First-principles data

SCAN run on Ga2AlPAs2 (space group P3m1, #156), (11-20) in-plane biaxial strain of -1.5% finished: theoretical band gap = 1.30 eV
DFT-PBEsol run on Ti2CN (space group R-3m, #166), at a pressure of 5 GPa finished: theoretical band gap = 0.00 eV